Within GGA-PBE, AlGaSb2 (space group Pmn21) is found to have a mass per unit volume of 4.689 g/cm^3, a ⟨dNN⟩ of 2.692 Å, an a-axis lattice constant of 4.406 Å, a b-axis length of 8.811 Å, a c-axis length of 6.207 Å and an avg. distance from Al to its 4 NNs of 2.697 Å.